Calculated properties

crystal; space group; theory; ΔH_f [eV per atom]
LuRbTe2; R-3m, no. 166; r²SCAN; -1.6
HgS6Se2Zn7; P3m1, no. 156; PET-OMAD-S (machine-learned potential); -0.7